Simulation summary

| Compound | Space group | System | Functional | Remark | Result |
|---|---|---|---|---|---|
| CdZn3SeTe3 | Pmm2 | on the lattice of MgZn3SeTe3 | DFT (PBEsol) | doubtful | static relative permittivity 11.4 |
| Cu2CdTiS4 | I-42m | - | DFT (PBEsol) | - | lowest q = 0 optical phonon frequency ν_opt (minus sign if imaginary) 58.58 cm^-1 |
| NaBiSe2 | No. 160 | - | DFT-LDA | - | m_h* (harmonic average over directions) 0.751 m_e |
| ordered In0.5Sc0.5BN2 | No. 121 | - | DFT (PBEsol) | - | bulk modulus 219 GPa |
| scheelite-type yttrium vanadate | No. 88 | - | DFT (r2SCAN) | - | highest phonon frequency at q = 0 for the cell used in the calculation 846.8 cm^-1 |
| HfTiAl2 | Cmmm | - | DFT (r2SCAN) | - | cell volume per atom 17.4 Å3/atom |
| ordered Cs0.5K1.5Te | No. 115 | - | hybrid DFT (HSE06) | - | computed E_g (direct) 2.783 eV |
| Na3Au2Br | No. 123 | - | DFT (PBEsol) | without LO-TO splitting | top zone-centre optical mode 200 cm^-1 |